[PBEsol] Cu1 Ir1 Lu4 Zn2(101̄0) surface (R3̄m), 4.1 Å film: E_surf = 1.45 J m⁻²
[PBE] Cu1 Mn1 Zn2(110) surface (P4/mmm), 7.7 Å film: E_surf = 1.39 J m⁻²
[MACE-MPA-0+D3(BJ) (machine-learned potential)] Al2 As1 Sb1(112̄0) surface (P3m1), 6.3 Å film: E_surf = 0.66 J m⁻²
[PET-MAD-S 1.6 (machine-learned potential)] hcp ruthenium(0001) surface (P6₃/mmc), 8.5 Å film: E_surf = 2.75 J m⁻²
[LDA] B2 CoFe(110) surface (Pm3̄m), 9.9 Å film (remark: doubtful: it includes the strain energy of another functional's geometry): E_surf = 3.10 J m⁻²
[PET-MAD-S 1.6 (machine-learned potential)] L10 NiCu(101) surface (P4/mmm), 8.0 Å film: E_surf = 1.98 J m⁻²
[revPBE] B2 HfRu(110) surface (Pm3̄m), 13.6 Å film (remark: doubtful: it includes the strain energy of another functional's geometry): E_surf = 2.13 J m⁻²
[PBEsol] H-phase Ti₂CS(112̄0) surface, 7.9 Å film: E_surf = 2.55 J m⁻²
[SevenNet-0 (machine-learned potential)] Ba1 Cd2 P2(101̄1) surface (P3̄m1), 10.3 Å film: E_surf = 0.32 J m⁻²
[PBE] B2 AlPt(110) surface, 13.0 Å film (remark: doubtful: it includes the strain energy of another functional's geometry): E_surf = 1.06 J m⁻²
[MACE-MPA-0 (machine-learned potential)] Ni2MnIn (Fm-3m), (110) surface, 4.2 Å film: E_surf = 1.18 J m⁻²
[PBE] B2 potassium iodide(110) surface, 12.3 Å film: E_surf = 0.12 J m⁻²; vs experiment: KI (Fm-3m): surface energy 0.139 J/m² ((001) face, extrapolated to 0 K, cleavage or contact angle)
[PET-OMAD-S (machine-learned potential)] N3 Sc2 Y1(101̄0) surface (P3̄m1), 8.5 Å film: E_surf = 3.01 J m⁻²
[PBE] Au1 Pd1 Sn2(101̄0) surface (P3̄m1), 3.7 Å film: E_surf = 0.62 J m⁻²
[PET-OMat-S (machine-learned potential)] Co1 Pd1(100) surface (Pmmn), 6.6 Å film: E_surf = 1.76 J m⁻²
[r2SCAN] As3 Ga2 In3 Sb2(112̄0) surface (R3m), 8.6 Å film: E_surf = 0.47 J m⁻²